Computed values

crystal	space group	case	theory	remark	result
F-43m ZnTe(110) on C2/m MnPS3(001)	-	-	r2SCAN+rVV10 with HSE06 band edges	-	valence offset (film less substrate) 1.38 eV; conduction offset (film less substrate) 0.432 eV
Zr2Ti2Cu2O (zirconium titanium copper oxide)	I4/mmm	species: Al, start: crystal	r2SCAN	the crystal is unstable	energy given off on taking up solid Al 1.47 eV per Al atom
sodium magnesium fluoride (010) [Pnma] grown on barium carbonate (101) [Pnma]	-	-	r2SCAN+rVV10 with HSE06 band edges	-	valence offset (film less substrate) -2.50 eV; conduction offset (film less substrate) 0.842 eV
W on AlGaAs2(001)	-	-	r2SCAN with HSE06 band edges	this method failed a lab check: a barrier's change between two contacts on one III–V crystal; this method failed a lab check: a barrier's change between two nitrides or other such compounds on Si or Ge	electron barrier 0.835 eV; hole barrier 0.904 eV